DFT results

Within r²SCAN, nitrogen diffusing interstitially in hexagonal titanium diboride [No. 191] (highest TS for 2D diffusion in the (001) plane, N coordination: 1 B) is found to have a vibrational energy ħω of N in the fixed host (lower of two modes across the path) of 91 meV and a vibrational energy ħω of N in the fixed host (higher of two modes across the path) of 99 meV.